compound, space group, theory, formation energy [eV per atom]
hexagonal InTa3Se6, No. 189, r2SCAN+rVV10, -0.84